Relaxed structures from a DFT study of CH3CH(CH3)OH adsorbed on Rh(111) precovered with 6.0 Cl per nm²

They can include metastable forms and reference structures, such as a clean host or a free molecule. Learned potentials proposed many of the starting structures, and made any amorphous part.

A slab (C3Cl6H8ORh64), relaxed in rev-vdW-DF2 with the first 32 atoms held:
82
Lattice="10.7803 0 0 -5.3901 9.336 0 0 0 25" pbc="T T F"
Rh 0 1.556 6
Rh 2.695 1.556 6
Rh 5.39 1.556 6
Rh 8.085 1.556 6
Rh -1.347 3.89 6
Rh 1.347 3.89 6
Rh 4.043 3.89 6
Rh 6.738 3.89 6
Rh -2.695 6.224 6
Rh 0 6.224 6
Rh 2.695 6.224 6
Rh 5.39 6.224 6
Rh -4.043 8.558 6
Rh -1.348 8.558 6
Rh 1.348 8.558 6
Rh 4.043 8.558 6
Rh 1.347 0.778 8.2
Rh 4.043 0.778 8.2
Rh 6.738 0.778 8.2
Rh 9.433 0.778 8.2
Rh 0 3.112 8.2
Rh 2.695 3.112 8.2
Rh 5.39 3.112 8.2
Rh 8.085 3.112 8.2
Rh -1.347 5.446 8.2
Rh 1.347 5.446 8.2
Rh 4.043 5.446 8.2
Rh 6.738 5.446 8.2
Rh -2.695 7.78 8.2
Rh 0 7.78 8.2
Rh 2.695 7.78 8.2
Rh 5.39 7.78 8.2
Rh 2.698 -0.001 10.366
Rh 5.381 0.001 10.429
Rh 8.072 0.019 10.372
Rh -1.342 2.327 10.363
Rh 1.348 2.349 10.371
Rh 4.034 2.33 10.43
Rh 6.727 2.334 10.365
Rh -2.7 4.683 10.369
Rh -0.017 4.664 10.367
Rh 2.7 4.668 10.358
Rh 5.402 4.661 10.37
Rh -1.341 6.999 10.367
Rh 1.347 7.007 10.358
Rh 4.029 6.997 10.384
Rh 6.725 7.015 10.402
Rh 5.381 9.323 10.371
Rh -0.016 1.571 12.514
Rh 8.081 1.556 12.518
Rh -1.34 3.894 12.519
Rh 1.343 3.874 12.532
Rh 6.736 3.902 12.517
Rh -2.691 6.232 12.546
Rh -0.01 6.219 12.52
Rh 2.691 6.222 12.504
Rh -4.085 8.543 12.532
Rh 5.344 1.538 12.607
Rh 2.697 1.578 12.555
Rh 4.067 3.886 12.568
Rh 5.397 6.22 12.561
Rh -1.33 8.53 12.568
Rh 1.352 8.584 12.567
Rh 4.03 8.567 12.557
Cl 1.252 0.857 14.418
Cl 1.236 5.338 14.427
Cl 8.176 3.167 14.468
Cl 4.782 5.1 14.562
Cl -2.046 7.316 14.569
Cl 2.742 8.582 14.552
O 5.482 1.568 14.79
H 6.085 2.266 15.121
H 3.853 0.489 15.317
H 3.299 2.87 15.732
C 4.574 1.119 15.853
H 0.45 8.763 16.333
C 3.865 2.302 16.482
C 5.362 0.276 16.84
H 4.582 2.98 16.972
H 3.159 1.945 17.248
H 6.142 0.876 17.335
H -0.703 9.22 17.615

A slab (C3Cl6H8ORh64), relaxed in rev-vdW-DF2 with the first 32 atoms held:
82
Lattice="10.7803 0 0 -5.3901 9.336 0 0 0 25" pbc="T T F"
Rh 0 1.556 6
Rh 2.695 1.556 6
Rh 5.39 1.556 6
Rh 8.085 1.556 6
Rh -1.347 3.89 6
Rh 1.347 3.89 6
Rh 4.043 3.89 6
Rh 6.738 3.89 6
Rh -2.695 6.224 6
Rh 0 6.224 6
Rh 2.695 6.224 6
Rh 5.39 6.224 6
Rh -4.043 8.558 6
Rh -1.348 8.558 6
Rh 1.348 8.558 6
Rh 4.043 8.558 6
Rh 1.347 0.778 8.2
Rh 4.043 0.778 8.2
Rh 6.738 0.778 8.2
Rh 9.433 0.778 8.2
Rh 0 3.112 8.2
Rh 2.695 3.112 8.2
Rh 5.39 3.112 8.2
Rh 8.085 3.112 8.2
Rh -1.347 5.446 8.2
Rh 1.347 5.446 8.2
Rh 4.043 5.446 8.2
Rh 6.738 5.446 8.2
Rh -2.695 7.78 8.2
Rh 0 7.78 8.2
Rh 2.695 7.78 8.2
Rh 5.39 7.78 8.2
Rh 8.082 0.017 10.37
Rh 10.767 0.001 10.414
Rh -1.347 2.338 10.359
Rh 1.356 2.322 10.368
Rh 4.037 2.344 10.365
Rh 6.72 2.33 10.366
Rh -2.695 4.674 10.36
Rh -0.015 4.665 10.379
Rh 2.678 4.669 10.374
Rh 5.398 4.666 10.367
Rh -1.352 7.021 10.377
Rh 1.35 6.988 10.4
Rh 4.042 7.01 10.362
Rh 6.731 7 10.43
Rh -2.709 9.328 10.375
Rh 0.009 9.326 10.371
Rh 2.69 1.558 12.52
Rh 5.394 1.567 12.521
Rh 8.07 1.556 12.522
Rh -1.356 3.896 12.505
Rh 4.041 3.874 12.522
Rh 6.718 3.897 12.532
Rh 2.66 6.199 12.528
Rh 5.411 6.221 12.549
Rh -1.343 8.555 12.529
Rh 0.024 1.555 12.553
Rh 1.344 3.878 12.552
Rh 0.003 6.243 12.563
Rh -2.693 6.251 12.577
Rh -4.074 8.536 12.608
Rh 1.367 8.56 12.555
Rh 4.028 8.585 12.56
Cl 4.111 0.839 14.424
Cl 7.863 3.044 14.443
Cl 4.045 5.352 14.412
Cl 0.646 2.784 14.55
Cl -1.274 6.158 14.555
Cl 2.712 8.595 14.589
O -4.386 8.723 14.807
H 5.426 8.693 14.96
H 6.674 6.156 15.62
H -2.642 8.165 15.684
C -3.687 8.248 16.01
C 6.568 6.89 16.431
H 1.941 0.946 16.719
H 5.504 6.951 16.716
C -3.822 9.315 17.083
H -3.648 6.524 17.302
H 0.514 0.1 17.383
H -3.246 9.026 17.974

A slab (C3Cl6H8ORh64), relaxed in rev-vdW-DF2 with the first 32 atoms held:
82
Lattice="10.7803 0 0 -5.3901 9.336 0 0 0 25" pbc="T T F"
Rh 0 1.556 6
Rh 2.695 1.556 6
Rh 5.39 1.556 6
Rh 8.085 1.556 6
Rh -1.347 3.89 6
Rh 1.347 3.89 6
Rh 4.043 3.89 6
Rh 6.738 3.89 6
Rh -2.695 6.224 6
Rh 0 6.224 6
Rh 2.695 6.224 6
Rh 5.39 6.224 6
Rh -4.043 8.558 6
Rh -1.348 8.558 6
Rh 1.348 8.558 6
Rh 4.043 8.558 6
Rh 1.347 0.778 8.2
Rh 4.043 0.778 8.2
Rh 6.738 0.778 8.2
Rh 9.433 0.778 8.2
Rh 0 3.112 8.2
Rh 2.695 3.112 8.2
Rh 5.39 3.112 8.2
Rh 8.085 3.112 8.2
Rh -1.347 5.446 8.2
Rh 1.347 5.446 8.2
Rh 4.043 5.446 8.2
Rh 6.738 5.446 8.2
Rh -2.695 7.78 8.2
Rh 0 7.78 8.2
Rh 2.695 7.78 8.2
Rh 5.39 7.78 8.2
Rh 4.039 2.335 10.344
Rh 9.424 2.331 10.343
Rh 2.689 0.01 10.359
Rh 5.387 0.004 10.388
Rh 8.085 0.002 10.408
Rh 1.342 2.337 10.396
Rh 6.738 2.331 10.396
Rh -2.697 4.683 10.383
Rh -0.005 4.668 10.356
Rh 2.696 4.673 10.355
Rh 5.382 4.666 10.359
Rh -1.339 6.997 10.368
Rh 1.351 7.024 10.374
Rh 4.039 7.002 10.425
Rh 6.725 7.007 10.361
Rh -5.386 9.331 10.411
Rh 2.671 1.569 12.546
Rh 8.083 1.568 12.546
Rh -1.36 3.897 12.537
Rh 1.339 3.875 12.518
Rh 4.029 3.874 12.523
Rh 6.73 3.89 12.539
Rh -2.671 6.218 12.524
Rh -0.012 6.226 12.529
Rh 2.705 6.235 12.544
Rh -4.051 8.58 12.546
Rh -1.325 8.565 12.51
Rh -0.007 1.559 12.56
Rh 5.379 1.56 12.553
Rh 5.371 6.198 12.568
Rh 4.072 8.525 12.606
Rh 1.331 8.587 12.585
Cl -1.342 2.43 14.441
Cl 1.327 5.399 14.396
Cl -2.628 7.883 14.41
Cl 3.949 2.263 14.453
Cl 6.143 5.019 14.547
O 3.996 8.632 14.751
Cl 1.039 8.871 14.893
H 3.039 8.684 15.032
H 5.635 7.536 15.28
C 4.841 8.075 15.812
H 0.619 0.559 15.942
H 3.629 6.29 16.031
C 5.445 9.222 16.604
C 4.033 7.103 16.651
H 10.051 0.468 17.113
H 3.198 7.615 17.154
H 4.676 6.658 17.424
H -4.645 8.827 17.364
